First-principles data

According to r2SCAN, NaHf2N3 (I4/mmm) has a density ρ of 7.84 g/cm³ and a cohesive energy per atom of 6.27 eV/atom. According to r2SCAN+rVV10, PtSnS (Pca2₁, No. 29) has a density ρ of 9.94 g/cm³, a decomposition energy ΔEd (compound minus competing phases) of -114 meV atom⁻¹ and a cohesive energy per atom of 4.90 eV/atom. Experiment gives PtSnS (orthorhombic) a density of 10.06 g/cm³ (X-ray density). According to r2SCAN+rVV10, Bi₂O₂Se (I4/mmm, No. 139) has a density ρ of 9.58 g/cm³, a decomposition energy ΔEd (compound minus competing phases) of -70 meV atom⁻¹ and a cohesive energy per atom of 3.81 eV/atom. According to r2SCAN, WO₃ (P-3c1, No. 165) has a density ρ of 6.74 g/cm³, a decomposition energy ΔEd (compound minus competing phases) of 6 meV atom⁻¹ and a cohesive energy per atom of 6.43 eV/atom. Measurements on WO3 (P21/c) find a density of 7.3 g/cm³ and a cohesive energy of 2439.8 kJ/mol (enthalpy of atomisation at 298.15 K). At the PBEsol level, Al2O3 (C2/c) shows a density ρ of 3.62 g/cm³ and a decomposition energy ΔEd (compound minus competing phases) of 44 meV atom⁻¹. Experiment gives Al2O3 (R-3c) a density of 3.9 g/cm³ (Dupont fibre). According to r2SCAN+rVV10, HfGeO₄ (I4₁/a, No. 88) has a density ρ of 8.50 g/cm³, a decomposition energy ΔEd (compound minus competing phases) of -21 meV atom⁻¹ and a cohesive energy per atom of 6.59 eV/atom. At the r2SCAN level, Ba₂C₃ (C2/m, No. 12) shows a density ρ of 4.99 g/cm³, a decomposition energy ΔEd (compound minus competing phases) of 10 meV atom⁻¹ and a cohesive energy per atom of 5.51 eV/atom. According to r2SCAN, Ti₄Cu₁₅O (P-3, No. 147) has a density ρ of 7.90 g/cm³, a decomposition energy ΔEd (compound minus competing phases) of 104 meV atom⁻¹, a cohesive energy per atom of 4.24 eV/atom and a N(EF) of 0.49 per eV per atom. According to r2SCAN, Ca₃MnN₃ (P6₃/m, No. 176) has a density ρ of 3.25 g/cm³, a decomposition energy ΔEd (compound minus competing phases) of 24 meV atom⁻¹ and a cohesive energy per atom of 4.43 eV/atom. At the r2SCAN level, BaSr₈CaSi₄Se₈ (R-3m, No. 166) shows a density ρ of 4.29 g/cm³, a decomposition energy ΔEd (compound minus competing phases) of 49 meV atom⁻¹, a cohesive energy per atom of 4.41 eV/atom and a N(EF) of 0.18 per eV per atom. At the r2SCAN level, Fe2Sn2Si (Cmme) shows a density ρ of 7.23 g/cm³, a decomposition energy ΔEd (compound minus competing phases) of 304 meV atom⁻¹, a cohesive energy per atom of 3.92 eV/atom and a N(EF) of 0.45 per eV per atom. At the r2SCAN level, InHf₃N₅ (Cmcm, No. 63) shows a density ρ of 10.76 g/cm³ and a cohesive energy per atom of 6.45 eV/atom. According to r2SCAN+rVV10, Ag₂PbMgS₄ (I-4, No. 82) has a density ρ of 4.92 g/cm³, a decomposition energy ΔEd (compound minus competing phases) of 130 meV atom⁻¹ and a cohesive energy per atom of 3.46 eV/atom. According to r2SCAN+U, cubic Na₂MoO₄ has a density ρ of 3.67 g/cm³ and a decomposition energy ΔEd (compound minus competing phases) of -100 meV atom⁻¹. In experiments on Na2MoO4 (Fd-3m), the density is 3.6 g/cm³ (cubic, H1_1 type). According to r2SCAN, ZrGe (Fm-3m, No. 225) (spin-unpolarized) has a density ρ of 6.65 g/cm³, a cohesive energy per atom of 5.63 eV/atom and a N(EF) of 0.20 per eV per atom. According to r2SCAN, Tl₂OsO₆ (P4₂/mnm, No. 136) has a density ρ of 9.53 g/cm³, a decomposition energy ΔEd (compound minus competing phases) of 75 meV atom⁻¹, a cohesive energy per atom of 4.14 eV/atom and a N(EF) of 0.18 per eV per atom. According to r2SCAN, cubic Rb₂PtI₆ has a density ρ of 5.09 g/cm³, a decomposition energy ΔEd (compound minus competing phases) of -48 meV atom⁻¹ and a cohesive energy per atom of 2.56 eV/atom. At the r2SCAN level, Cs₂Cd₃S₄ (C222, No. 21) shows a density ρ of 4.51 g/cm³, a decomposition energy ΔEd (compound minus competing phases) of 49 meV atom⁻¹ and a cohesive energy per atom of 2.84 eV/atom. According to r2SCAN+rVV10, Ba3SrTi4O12 (I4mm) has a density ρ of 5.84 g/cm³, a decomposition energy ΔEd (compound minus competing phases) of 5 meV atom⁻¹ and a cohesive energy per atom of 6.62 eV/atom. At the r2SCAN+rVV10 level, AlCrS3 (P3m1) shows a density ρ of 3.02 g/cm³ and a cohesive energy per atom of 4.47 eV/atom. According to r2SCAN, BaGe (P2₁2₁2₁, No. 19) has a density ρ of 5.35 g/cm³, a decomposition energy ΔEd (compound minus competing phases) of 51 meV atom⁻¹ and a cohesive energy per atom of 3.62 eV/atom. At the r2SCAN level, dolomite-type BaSn(BO₃)₂ shows a density ρ of 4.80 g/cm³, a decomposition energy ΔEd (compound minus competing phases) of -17 meV atom⁻¹ and a cohesive energy per atom of 6.08 eV/atom. At the r2SCAN+rVV10 level, TlSi₃P₂ (C2/m, No. 12) shows a density ρ of 4.46 g/cm³ and a cohesive energy per atom of 4.07 eV/atom. At the r2SCAN+D4 level, Ta2VO3(AsO4)3 (Cc) shows a density ρ of 5.37 g/cm³ and a decomposition energy ΔEd (compound minus competing phases) of 9 meV atom⁻¹. According to r2SCAN, α-Zr (spin-unpolarized) has a density ρ of 6.44 g/cm³, a cohesive energy per atom of 5.67 eV/atom and a N(EF) of 0.766 per eV per atom. Experimentally, Zr (hcp, P63/mmc) has a density of 6.57 g/cm³ (293 K). Experimentally, Zr (hexagonal, P63/mmc) has a cohesive energy of 6.25 eV per atom. According to r2SCAN, TiO₂ (Pmmm, No. 47) has a density ρ of 3.98 g/cm³, a decomposition energy ΔEd (compound minus competing phases) of 66 meV atom⁻¹ and a cohesive energy per atom of 6.72 eV/atom. As measured, TiO2 (rutile, P42/mnm) has a density of 4.23 g/cm³ and a cohesive energy of 6.6 eV per atom. According to r2SCAN, TlCuGaO₄ (P2₁/m, No. 11) has a density ρ of 7.86 g/cm³ and a cohesive energy per atom of 4.10 eV/atom. At the r2SCAN+rVV10 level, LaBi₂₆MnSe₁₈S₃ (R3, No. 146) shows a density ρ of 7.97 g/cm³, a decomposition energy ΔEd (compound minus competing phases) of 37 meV atom⁻¹, a cohesive energy per atom of 3.10 eV/atom and a N(EF) of 0.15 per eV per atom. At the r2SCAN level, NaCaSb (F-43m) shows a density ρ of 3.08 g/cm³, a decomposition energy ΔEd (compound minus competing phases) of 6 meV atom⁻¹ and a cohesive energy per atom of 2.86 eV/atom. At the r2SCAN level, Sc₃B₅Sb (P-6m2, No. 187) shows a density ρ of 4.44 g/cm³, a decomposition energy ΔEd (compound minus competing phases) of 82 meV atom⁻¹, a cohesive energy per atom of 5.86 eV/atom and a N(EF) of 0.36 per eV per atom. At the r2SCAN level, Cu₅Be₁₀Co₃Ga₂O₁₀ (P3m1, No. 156) shows a density ρ of 5.59 g/cm³, a decomposition energy ΔEd (compound minus competing phases) of 121 meV atom⁻¹, a cohesive energy per atom of 5.42 eV/atom and a N(EF) of 0.22 per eV per atom. At the r2SCAN level, Ag₂AlO₂ (R-3m, No. 166) shows a density ρ of 7.79 g/cm³, a decomposition energy ΔEd (compound minus competing phases) of 53 meV atom⁻¹, a cohesive energy per atom of 4.70 eV/atom and a N(EF) of 0.07 per eV per atom.